DFT results

zinc-blende InP (space group F-43m), Be on In's site next to Se on P's site, charge 0 / r2SCAN meta-GGA / Bader charge of P (mean over 3 atoms 2.8 Å from the defect's centre): -1.07 e / Bader charge of In (mean over 3 atoms 3.4 Å from the defect's centre): 0.85 e / Bader charge of In (mean over 5 atoms 4.2 Å from the defect's centre): 0.82 e / Bader charge of In (mean over 3 atoms 5.0 Å from the defect's centre): 0.82 e / Bader charge of P (mean over 2 atoms 5.4 Å from the defect's centre): -0.82 e
4H-SiC (space group No. 186), magnesium-phosphorus pair (Mg$_{Si}$–P$_{C}$), 4H polytype, charge -1, on the C site with 4 Si at 1.89 Å and the Si site with 4 C at 1.88 to 1.89 Å, atom: P with 3 Si at 2.12 to 2.13 Å and 1 Mg at 2.32 Å, part of the defect / r2SCAN meta-GGA / Bader charge of P (ground state): -1.98 e